First-principles data

| Crystal | Case | Method | Remark | Result | measured |
|---|---|---|---|---|---|
| Pd (111) [Fm-3m] on NiF$_2$ (101) [P4$_2$/mnm] | - | r2SCAN+rVV10 | this method failed a lab check: work of separation | W$_{sep}$ 1.15 J/m2 | - |
| TlCl (110) [Pm-3m] on BeSe (110) [F-43m] | - | r2SCAN+rVV10 | - | W$_{sep}$ 0.64 J/m2; shortest interatomic distance across the interface 2.11 angstrom; interface dipole Δ -1.93 eV | - |
| Sn in place of Si at the interface of C54-TiSi2(311) on Si(111) | 1.3×10¹⁴ per cm² | r2SCAN meta-GGA | an idealized interface; this method failed its lab check | electron barrier height 0.25 eV; Schottky barrier height for holes 0.53 eV | - |
| BaTe$_2$ (101) [I4/mcm]/MgB$_7$ (001) [Imma] interface | - | r2SCAN+rVV10 with HSE06 band edges | - | VBO (film relative to the substrate) 0.72 eV; CBO (film relative to the substrate) -0.35 eV | - |
| P4/nmm LaOBr(001) on P-3m1 TiS2(0001) | - | r2SCAN+rVV10 | - | W$_{sep}$ 0.23 J/m2; shortest interatomic distance across the interface 3.51 angstrom; interface dipole Δ -0.15 eV | - |
| NiSi on GaN(000-1) | - | r2SCAN with HSE06 band edges | this method failed its lab check | barrier height Φ$_{Bn}$ -0.38 eV; barrier height Φ$_{Bp}$ 3.53 eV | - |
| crystalline Ti$_3$HfN$_4$/a-HfO$_2$ stack, interfacial oxygen 2 nm⁻² | - | r2SCAN with HSE06 band edges | a learned potential made the glass; doubtful | barrier height Φ$_{Bp}$ 3.963 eV | - |
| Ga (010) on a polar orthorhombic hafnia-structured HfO$_2$ (110) substrate | - | r2SCAN+rVV10 with HSE06 band edges | - | barrier height Φ$_{Bn}$ 2.21 eV | - |
| film of Nb$_2$C (011) [Pnma] on Hg$_2$GeSe$_4$ (001) [I-4] | - | r2SCAN+rVV10 with HSE06 band edges | this method failed a lab check: a barrier's change between two metals on one substrate | barrier height Φ$_{Bn}$ 0.11 eV; barrier height Φ$_{Bp}$ 1.01 eV | - |
| amorphous SiO$_2$/largely crystalline HfO$_2$ with a mixed oxide layer of 50% Be and 50% V | - | r2SCAN with HSE06's opening | a learned potential made the glass | computed bandgap (slab calculation) 3.040 eV | - |
| InGaZnO$_4$ (11-20) [R3m]/AgAlS$_2$ (101) [I-42d] interface | - | r2SCAN+rVV10 with HSE06 band edges | - | VBO (film relative to the substrate) -1.78 eV; CBO (film relative to the substrate) -1.99 eV | - |
| Pt (111) on a diamond-structured C (001) substrate | - | r2SCAN+rVV10 | this method failed its lab check | W$_{sep}$ 4.37 J/m2; interfacial work of adhesion (bounded above by 2γ of the metal) 4.20 J/m2 | Pt on C (graphite): work of adhesion = 2.19 J/m² (2073 K, liquid metal, carbon-free melt, non-equilibrium contact) |